{"compound": "tetragonal barium titanate", "system": "silicon at the oxygen position (Si_{O}), site 1b, first coordination shell 2 × Ti, average site–Ti distance 2.05 Å", "method": "hybrid DFT (HSE06)", "remark": "the perfect host is probably unstable at 0 K; this charge state isn't settled", "distance from the Si atom to its nearest neighbour, O (charge +6) [Å]": 1.62, "displacement of the Si atom from the lattice site (charge +6) [Å]": 1.69}
{"compound": "CO on 4H-SiC(0001̄) terminated by one H atom per surface C atom", "system": "not dissociated, surface concentration 1.02E14 cm-2", "method": "r2SCAN+rVV10", "deformation energy of the surface [eV]": 0.00, "deformation energy of the adsorbate [eV]": 0.00, "interaction energy of the deformed adsorbate and surface [eV]": -0.10, "nonlocal dispersion term of the adsorption energy [eV]": -0.08, "zero-point energy change on adsorption [eV]": 0.01, "highest harmonic wavenumber of the adsorbate [cm-1]": 2187}
{"compound": "Rh/Ag(111) (single adatom, B step, triangular microfacet)", "method": "transition-state theory on r2SCAN+rVV10", "remark": "this method missed its lab check on barriers; the adatom is metastable, as it's lower once it enters or rearranges the surface", "rate per path of hopping along the step's foot (25 °C) [s⁻¹]": 90000, "rate per path of hopping along the step's foot (100 °C) [s⁻¹]": 2.7e+06, "rate per path of hopping along the step's foot (250 °C) [s⁻¹]": 1.3e+08, "rate per path of hopping along the step's foot (400 °C) [s⁻¹]": 1.2e+09}
{"compound": "the product complex of the gas-phase ligand exchange Nb((CH3)3CN)(N(CH3)2)3 + Al(CH3)2Cl → Nb((CH3)3CN)(N(CH3)2)2Cl + Al(N(CH3)2)(CH3)2", "system": "singlet", "method": "ωB97X-D3(BJ)", "Nb-N distance (bond that the reaction breaks) [Å]": 2.26, "Nb-N Mayer bond order (bond that the reaction breaks)": 0.50, "Al-Cl distance (bond that the reaction breaks) [Å]": 4.83, "Al-Cl Mayer bond order (bond that the reaction breaks)": 0.00, "Nb-Cl distance (bond that the reaction forms) [Å]": 2.40, "Nb-Cl Mayer bond order (bond that the reaction forms)": 0.95}
{"compound": "SiBr₂ on (110)-oriented tetragonal MoSi₂ with a mixed Mo/Si terminating layer", "method": "optB88-vdW//rev-vdW-DF2", "remark": "the same calculation in rev-vdW-DF2 missed its lab check on binding energies; some starts fell apart, so it may be short-lived", "harmonic free energy of adsorption at 10 Pa (200 °C) [eV]": -1.67, "harmonic free energy of adsorption at 10 Pa (300 °C) [eV]": -1.41, "harmonic free energy of adsorption at 10 Pa (400 °C) [eV]": -1.14}
{"compound": "a-InGaZnO (In:Ga:Zn = 3:2:1)", "system": "O atom (neighbours Ga at 1.87 Å (which has 5 O), Zn at 1.93 Å (5 O), In at 2.09 Å (5 O)), defect-free, melt-quenched sample 6, broadened by 1 eV, energy scale aligned to the experimental peak of ZnO", "method": "LAK with a full core hole on r2SCAN geometries", "remark": "such values missed their lab check; a learned potential made the glass", "onset of the O K-edge absorption (where the cross-section reaches 0.25 Mb) [eV]": 531.86, "centroid of the O K-edge absorption (over 528 to 548 eV) [eV]": 538.76, "peak energy of the O K-edge absorption (1st of 3 peaks) [eV]": 534.4, "peak energy of the O K-edge absorption (2nd of 3 peaks) [eV]": 539.0, "peak energy of the O K-edge absorption (3rd of 3 peaks) [eV]": 544.6}
{"compound": "Mo₂C (dimolybdenum carbide)", "space_group": "Pbcn, no. 60", "system": "decohesion between adjacent (010) planes, ζ-Fe₂N structure, a < c < b, separation between layers 1.54 Å apart, Mo+C terminations on each side", "method": "DFT (r2SCAN)", "remark": "not checked against measurements; r2SCAN probably overstates the clean faces' magnetism", "relaxed work of separation (both faces together, in the 1×1 cell) [J/m²]": 6.19, "rigid work of separation (both faces together, unrelaxed) [J/m²]": 7.33, "peak traction (in rigid separation) [GPa]": 47.6, "opening at the peak traction [Å]": 0.6, "rigid work of separation per broken bond [eV]": 2.81}
{"compound": "HCOOH* → CHOH* + O* step on an Rh(111) slab with 2.5 Me-amd per nm² already adsorbed", "system": "1.57 nm² cell, Me-amd: N,N'-dimethylacetamidinate", "method": "harmonic transition-state theory on optB88-vdW//rev-vdW-DF2", "remark": "the same calculation in rev-vdW-DF2 missed its lab check on clean surfaces' barriers; the barrier may be too high, as the path starts above the reactants' lowest state", "log10 of the forward rate constant in s⁻¹ (200 °C)": -0.4, "log10 of the forward rate constant in s⁻¹ (300 °C)": 1.6, "log10 of the forward rate constant in s⁻¹ (400 °C)": 3.0, "log10 of the backward rate constant in s⁻¹ (300 °C, per site at unit coverages)": 5.3}
{"compound": "nonpolar o-phase (Pbcn) ZrO₂ (010) film with 8 layers of metal ions and vacuum on both sides", "system": "indexing cell: 5.0 × 5.6 × 5.2 Å, adsorbates: none", "method": "one-shot HSE06 on r2SCAN+rVV10 orbitals and geometries", "remark": "not checked against measurements; the Pbcn crystal isn't quite a minimum; it may have no barrier to the lower form; only metastable; the k-mesh can miss a band edge", "ionisation energy (mean of both faces) [eV]": 5.31, "electron affinity (mean of both faces) [eV]": 1.21, "calculated band gap (counting any surface states) [eV]": 4.09}
{"compound": "reconstructed bare β-Si₃N₄(0001)", "system": "one impact of a neutral 15 eV Ar atom, perpendicular impact on a slab at 0 K, lateral offsets of 1.78 Å from N lying 0.8 Å below the uppermost host atom and 0.46 Å from Si lying 1.9 Å below it, depth negative above that atom", "method": "r2SCAN molecular dynamics", "remark": "one trajectory, not a mean", "distance from the projectile to its nearest atom (at 1.3 fs) [Å]": 3.42, "distance from the projectile to its nearest atom (at 8.9 fs) [Å]": 2.88, "distance from the projectile to its nearest atom (at 16.7 fs) [Å]": 2.44, "distance from the projectile to its nearest atom (at 24.9 fs) [Å]": 2.14, "distance from the projectile to its nearest atom (at 35.3 fs) [Å]": 1.74, "distance from the projectile to its nearest atom (at 37.8 fs) [Å]": 1.77}
{"compound": "ScF3(100) at its sixfold site", "system": "reaction Sc(CO)* + 3 F* → Sc vacancy + ScF3(CO)(g) at a top Sc atom (originally bonded to 6 F), 1.62 nm² cell", "method": "ωB97M-V//r2SCAN+rVV10", "remark": "not checked against measurements; a state may be metastable; includes a rearrangement of the surface; the vacancy's form may be peculiar to r2SCAN+rVV10", "desorption energy of the etch product [eV]": 4.41}
{"compound": "CH₃OH(ads) → CH₃O(ads) + H(ads) on clean Si-terminated ZrSi₂(021), axes c < a < b", "method": "RPBE//rev-vdW-DF2", "remark": "not checked against measurements", "reaction energy (each species adsorbed separately) [eV]": -1.29}